First-principles data

Compound  Symmetry  Functional  Remark  Formation enthalpy [eV atom⁻¹]
trigonal HgPbSb2Te5  P3m1, No. 156  rev-vdW-DF2  -  -0.15
Na2CoMnO4  P-3m1  PBE  -  -1.46
hexagonal Ti2CS  P6_3/mmc, No. 194  optB86b-vdW  doubtful: it includes the strain energy of another functional's geometry  -1.42
Cd3HgSe4  Cmmm  PBEsol  -  -0.37
CdBe3S3Se  P3m1  PBEsol  -  -0.82
tetragonal AlTaO4  P-4m2, No. 115  PBE  -  -2.75
Ba3HfTi2O9  Amm2  optB88-vdW  doubtful: it includes the strain energy of another functional's geometry  -3.66
tetragonal TiIrCoAl  P4mm, No. 99  PBE  -  -0.71
rhombohedral BaPbH6  R-3m, No. 166  SevenNet-0 (machine-learned potential)  -  0.02
tetragonal Sr2HfSnO6  P4/mmm, No. 123  rSCAN  doubtful: it includes the strain energy of another functional's geometry  -3.05
orthorhombic TiMoAl4  Amm2, No. 38  PBE  -  -0.31
rhombohedral GaBAsSb  R3m, No. 160  PBE  -  0.21